Compound  Method  Remark  Density ρ [g/cm³]
a-ZrO$_{2}$-GeO$_{2}$-TeO$_{2}$ (28 mol% TeO$_{2}$ and 5 mol% GeO$_{2}$, balance ZrO$_{2}$)  r2SCAN+rVV10  a learned potential made the glass  5.34
a-Sb$_{36}$Se$_{33}$Te$_{31}$  r2SCAN+rVV10  a learned potential made the glass  5.54
a-S$_{76}$As$_{24}$  r2SCAN+rVV10  a learned potential made the glass  2.66
a-Ge$_{44}$Te$_{36}$As$_{20}$  r2SCAN+rVV10  a learned potential made the glass  5.33